Computed values

Formula, Symmetry, Case, Functional, Result
tetragonal SrWO4, -, -, r2SCAN+U, magnetic moment per atom 0.0 μB per atom
Ca3AsTe, I4/mmm, (001) surface, r²SCAN, work function 3.6 eV
Ag2Pd2O7, Fd-3m, -, r²SCAN, magnetic moment per atom 0.1 μB per atom
Li2BeNb2O5, R3m, -, r²SCAN, bulk modulus B 172 GPa